Computed values

Q: What does rev-vdW-DF2 give for the band of the O-H stretch of weakly hydrogen-bonded OH bonded to Si (4 modes per cell) at the reacting site before the step O-MoOCl3* + H → O-MoOCl2* + HCl (earlier: MoOCl4 binds at O-H and loses Cl as HCl) on (101)-oriented alpha-cristobalite SiO2 with 4.9 Q3 Si-OH surface sites per nm² (1.6 nm² supercell)?
A: The ⟨d⟩ of the stretching bonds is 0.975 Å.